Calculated properties

Crystal; Space group; System; observed; Functional; Result
monoclinic Pd2Cu2Sn; C2/m; -; -; r2SCAN; "spectral reflectance at 589 nm 59.96 %; optical constant n at 589 nm 1.582; extinction coefficient at 589 nm 3.022; optical constant n at 193 nm 1.537; extinction coefficient at 193 nm 1.719"
orthorhombic GaAlNBi; Pmn2_1; constrained to the GaAlNSb lattice; -; rev-vdW-DF2; "spectral reflectance at 589 nm 55.66 %; optical constant n at 589 nm 2.321; extinction coefficient at 589 nm 3.148; optical constant n at 193 nm 1.239; extinction coefficient at 193 nm 2.025"
plattnerite (PbO2); -; ε_biax = +3% in the (001) plane; unstrained PbO2 (P42/mnm): refractive index 2.229; PBEsol; "spectral reflectance at 589 nm 22.63 %; optical constant n at 589 nm 2.573; extinction coefficient at 589 nm 0.732; optical constant n at 193 nm 2.052; extinction coefficient at 193 nm 0.824"
tetragonal SrPdNiBiSb; P4/nmm; -; -; PBEsol; "spectral reflectance at 589 nm 41.65 %; optical constant n at 589 nm 1.714; extinction coefficient at 589 nm 2.094; optical constant n at 193 nm 1.386; extinction coefficient at 193 nm 2.034"
hexagonal Hf6Bi2P; P-62m; -; -; r2SCAN; "spectral reflectance at 589 nm 58.09 %; extinction coefficient at 589 nm 3.617; optical constant n at 193 nm 1.916; extinction coefficient at 193 nm 2.108"
tetragonal NbRh2Zn; I4/mmm; strained +3.6% in shear between [001] and [110]; -; r2SCAN; "spectral reflectance at 589 nm 54.74 %; optical constant n at 589 nm 4.704; extinction coefficient at 589 nm 3.006; optical constant n at 193 nm 1.146; extinction coefficient at 193 nm 2.464"
tetragonal Ni4Cu2InGa; I4/mmm; constrained to the Pt4Cu2InGa lattice; -; PBEsol; "spectral reflectance at 589 nm 53.15 %; optical constant n at 589 nm 2.591; extinction coefficient at 589 nm 3.038; optical constant n at 193 nm 0.989; extinction coefficient at 193 nm 1.993"
trigonal HfSnS2Te2; P-3m1; -; -; r²SCAN+D3(BJ); "spectral reflectance at 589 nm 21.76 %; optical constant n at 589 nm 2.148; extinction coefficient at 589 nm 1.035; optical constant n at 193 nm 2.192; extinction coefficient at 193 nm 2.179"